Formula; Symmetry; Method; Remark; Zone-center TO phonon frequency [cm⁻¹]; experiment
K₂CrO₄; Pnma; HSE06+D3; the highest polar mode's; 1012; -
cubic NiO; -; PBE+U; -; 349; zone-centre TO phonon = 387 cm⁻¹ (298 K, neutron scattering)
zero-dimensional perovskite Cs4PbBr6; R-3c; RPBE; the highest polar mode's; 87.5; -
cubic BAs; F-43m; rVV10; -; 669; zone-centre TO phonon = 704 cm⁻¹ (zincblende, 11B-dominated mode in natural-isotope BAs, no LO-TO splitting observed, Raman spectroscopy)
bromellite (BeO); -; HSE06; the highest polar mode's; 742; zone-centre TO phonon = 682 cm⁻¹ (wurtzite (bromellite), A1)
CsCl-type TlBr; Pm-3m; HSEsol; -; 35.7; zone-centre TO phonon = 43 cm⁻¹ (infrared reflectivity oscillator fit)
TiN; -; PBEsol; -; 536; -
Na₂Ti₃O₇; P2₁/m; r2SCANh; the highest polar mode's; 930; -